Within HSE06, Ca2OsBiO6 [No. 148] (under biaxial strain of -1% in the (0001) plane) is found to have a highest spin magnetic moment among all atomic sites of 2.246 μ_B, a median photon energy of the optical transitions of 6.792 eV, a strain energy per atom of 2.782 meV atom⁻¹ and a ⟨σ∥⟩ (tension positive) of -2.994 GPa.
MnCdS2 [No. 115] was studied in LDA (remark: not the ground state), where its highest spin magnetic moment among all atomic sites equals 4.208 μ_B.
Within HSE06, Mn2S3 (manganese(III) sulfide) [No. 167] is found to have a highest spin magnetic moment among all atomic sites of 3.486 μ_B.
Within r2SCAN, SrCoPdO6 [P-31m] (+2% uniaxial strain along [0001], other dimensions held) is found to have a highest spin magnetic moment among all atomic sites of 1.136 μ_B and a uniaxial stress (+ tensile, − compressive) of 2.295 GPa.